Formula, Case, Method, Remark, "Energy of the transition state less that on the clean surface, both relative to the gas [eV]"
reaction Ir(cod)(Cp)* → Ir(cod)* + (Cp)* on Ir(111) precovered with 5.6 NH per nm², "1.61 nm² cell, cod: 1,5-cyclooctadiene", rev-vdW-DF2, this method missed its lab check on clean surfaces' barriers; the layer has a lower arrangement that the search missed; the search may have missed a lower arrangement of the layer; the saddle is mainly another motion than the bond's breaking; it binds differently on the clean surface; the clean surface's value is doubtful, 0.85
the reaction Mo(C6H6)2* + O* → Mo(cyclo[CCHCHCHCHCH])(C6H6)* + OH* on Mo(321) precovered with 10.8 O per nm², 1.67 nm² cell, r2SCAN+rVV10//rev-vdW-DF2, "the same calculation in rev-vdW-DF2 missed its lab check on clean surfaces' barriers; the barrier may be too high, as the path starts above the reactants' lowest state; it binds differently on the clean surface; the clean surface's cell may differ in width", 5.63
reaction Ni(iPr-dad)2* → Ni(CH3CH(CH3)NCHCHNC(CH3)CH3)(iPr-dad)* + H* on Ni/Si-terminated NiSi(111) precovered with 2.6 Si per nm², "1.54 nm² cell, iPr-dad: 1,4-diisopropyl-1,4-diazabutadiene", r2SCAN+rVV10//rev-vdW-DF2, the same calculation in rev-vdW-DF2 missed its lab check on clean surfaces' barriers; DFT didn't follow the whole path; it binds differently on the clean surface, 0.61
reaction Ru(C6H6)(chd)* → Ru(cyclo[CH2CHCHCHCHCH])(C6H6)* + H* on Al-terminated RuAl(100) precovered with 6.2 CH3 per nm², "1.61 nm² cell, chd: 1,3-cyclohexadiene", RPBE//rev-vdW-DF2, -, 0.21
the reaction SiH2I2* → SiHI2* + H* on Si-terminated TaSi2(10-12) precovered with 11.8 Si per nm², 1.53 nm² cell, RPBE//rev-vdW-DF2, it binds differently on the clean surface; the clean surface's value is doubtful, 0.75
reaction Ru(dmpd)2* + O* → Ru(CH3C(CH)CHC(CH2)CH3)(dmpd)* + OH* on Ru(0001) precovered with 7.5 O per nm², "1.59 nm² cell, dmpd: 2,4-dimethylpentadienyl", rev-vdW-DF2, this method missed its lab check on clean surfaces' barriers; the clean surface's cell may differ in width, 0.67
reaction Rh(MeCp)(chd)* → Rh(cyclo[CH2CHCHCHCHCH])(MeCp)* + H* on Rh(211) precovered with 7.9 O per nm², "1.78 nm² cell, chd: 1,3-cyclohexadiene", RPBE//rev-vdW-DF2, "the surface itself rearranges; the layer rearranges into a higher form than its reference, and a lower one may exist; it binds differently on the clean surface; the clean surface's value is doubtful", 3.82
SiH₂I₂* → SiH₂I* + I* on Cl-precovered Co/Si-terminated CoSi(100) (8.5 Cl/nm²), surface cell area 1.17 nm², r2SCAN+rVV10//rev-vdW-DF2, "the same calculation in rev-vdW-DF2 missed its lab check on clean surfaces' barriers; the saddle has no imaginary mode on a rigid slab; the surface itself rearranges; the layer rearranges into a higher form than its reference, and a lower one may exist; the barrier may be too low, as DFT didn't follow the whole path; the slab's lower magnetic state isn't used; it binds differently on the clean surface", 4.59
reaction NiCp(NO)* → Ni(cyclo[CCHCHCHCH])(NO)* + H* on Ni-terminated δ-Ni2Si(100) (axes b < a < c) precovered with 5.7 CH3 per nm², surface cell area 1.05 nm², r2SCAN+rVV10//rev-vdW-DF2, "the same calculation in rev-vdW-DF2 missed its lab check on clean surfaces' barriers; the layer rearranges into a higher form than its reference, and a lower one may exist; it binds differently on the clean surface", 1.92
"Al(CH₃)₂Cl* → Al(CH₃)₂* + Cl* on NiAl(110) (Al/Ni-terminated) with 1.2 nm⁻² of preadsorbed N,N'-diisopropylacetamidinate", "1.64 nm² cell, iPr-amd: N,N'-diisopropylacetamidinate", optB88-vdW//rev-vdW-DF2, the same calculation in rev-vdW-DF2 missed its lab check on clean surfaces' barriers; the clean surface's cell may differ in width, 0.45
the reaction TaF* → Ta* + F* on Al-terminated Al3Ta(110) precovered with 9.3 C per nm², 1.4 nm² cell, r2SCAN+rVV10//rev-vdW-DF2, "the same calculation in rev-vdW-DF2 missed its lab check on clean surfaces' barriers; the layer has a lower arrangement that the search missed; the barrier may be too high, as the path starts above the reactants' lowest state; the saddle has no imaginary mode on a rigid slab; the surface itself rearranges; counts from the reactant's rearranged layer; the top may be too high, as its layer is in a higher form than the reactant's; the search may have missed a lower arrangement of the layer; may include a further rebuilding of the surface; the barrier may be too low, as DFT didn't follow the whole path", -1.65
decomposition of TiBr₄* to TiBr₃* + Br* over aluminum-terminated Al₃Ti(110) with preadsorbed hydrogen (17.1 atoms/nm²), surface cell area 1.4 nm², r2SCAN+rVV10//rev-vdW-DF2, "the same calculation in rev-vdW-DF2 missed its lab check on clean surfaces' barriers; the layer rearranges into a higher form than its reference, and a lower one may exist; the search may have missed a lower arrangement of the layer; it binds differently on the clean surface; the clean surface's value is doubtful", 1.38
RhF₃* → RhF₂* + F* on Cl-precovered Al/Rh-terminated RhAl(110) (3.0 Cl/nm²), surface cell area 1.01 nm², rev-vdW-DF2, this method missed its lab check on clean surfaces' barriers; the saddle has no imaginary mode on a rigid slab; the saddle is mainly another motion than the bond's breaking; the clean surface's value is doubtful; further bonds break past the saddle, -0.86
dissociation of adsorbed SiH₂Cl₂ into SiHCl₂* and H* on Si-terminated CoSi₂(111) bearing 1.8 PF₃ per nm², surface cell area 1.12 nm², r2SCAN+rVV10//rev-vdW-DF2, the same calculation in rev-vdW-DF2 missed its lab check on clean surfaces' barriers; the clean surface's value is doubtful, 0.17
CH₃C(O)CHC(CH₂)O* scission to CH₃C(O)CHCCH₂* + O* on Si-terminated PtSi (011) (axis convention b < a < c) precovered by 15.8 Si nm⁻², surface cell area 1.58 nm², optB88-vdW//rev-vdW-DF2, "the same calculation in rev-vdW-DF2 missed its lab check on clean surfaces' barriers; the surface itself rearranges; the layer rearranges into a higher form than its reference, and a lower one may exist; the search may have missed a lower arrangement of the layer; the barrier may be too low, as DFT didn't follow the whole path; the clean surface was searched harder than the layer", -0.63
reaction H2* → 2 H* on Si-terminated tetragonal WSi2(112) precovered with 4.8 CH per nm², surface cell area 1.24 nm², RPBE//rev-vdW-DF2, the surface itself rearranges; it binds differently on the clean surface, 0.04
the reaction SiH3N(CH3)2* → N(CH3)2* + SiH3* on Si-terminated Mo3Si(110) precovered with 8.9 Si per nm², 1.35 nm² cell, rev-vdW-DF2, this method missed its lab check on clean surfaces' barriers; it binds differently on the clean surface, -0.04
RuO₄* → RuO₃* + O* on Ru/Si-terminated RuSi(110) (CsCl-type) with 12.3 O per nm² already adsorbed, surface cell area 0.97 nm², RPBE//rev-vdW-DF2, "the layer has a lower arrangement that the search missed; the barrier may be too high, as the path starts above the reactants' lowest state; the surface itself rearranges; the layer rearranges into a higher form than its reference, and a lower one may exist; the search may have missed a lower arrangement of the layer; may include a further rebuilding of the surface; an earlier saddle may be higher", 0.90
"Langmuir–Hinshelwood step MoCl₄* + Si* → MoCl₃* + SiCl* on Si-precovered (16.9 Si per nm²), Si-terminated tetragonal MoSi₂(112)", surface cell area 1.24 nm², rev-vdW-DF2, this method missed its lab check on clean surfaces' barriers; the layer has a lower arrangement that the search missed; the surface itself rearranges; the layer rearranges into a lower form than its reference; the clean surface's value is doubtful, -0.20
the reaction Ti(C6H6)2* → Ti(cyclo[CCHCHCHCHCH])(C6H6)* + H* on Si-terminated C54-TiSi2(111) precovered with 1.7 C6H6 per nm², 1.82 nm² cell, r2SCAN+rVV10//rev-vdW-DF2, "the same calculation in rev-vdW-DF2 missed its lab check on clean surfaces' barriers; the barrier may be too low, as DFT didn't follow the whole path; it binds differently on the clean surface", -0.08
reaction Sc(acac)3* → Sc(CH3C(O)CHC(CH2)O)(acac)2* + H* on Al/Sc-terminated Al3Sc(111) precovered with 1.5 acac per nm², "2.03 nm² cell, acac: acetylacetonate", RPBE//rev-vdW-DF2, "the barrier may be too high, as the path starts above the reactants' lowest state; the layer rearranges into a higher form than its reference, and a lower one may exist; it binds differently on the clean surface", 1.03